Calculations on trigonal Hg2Cd4Se3Te3 (P3m1) with RPBE+D4+SOC yield a volume of 31.6 Å3/atom.

Experiment gives Ga0.5In0.5P (alloy, F-43m) a band gap of 1.9 eV (298 K, direct, random alloy (disordered Ga/In)). Calculations on InGaP2 (P3m1) with r2SCAN yield a theoretical bandgap of 0.89 eV.

With optB86b-vdW, we obtain for Cs2MoNaF6 (Fm-3m) (-2.4% biaxial strain in the (111) plane) a total magnetic moment per atom of 0.30 μ_B/atom.

Calculations on cubic NaBi2 (Fd-3m) with PBE (remark: doubtful) yield an average DOS within approximately ±0.2 eV of the Fermi level of 0.636 states/eV per atom.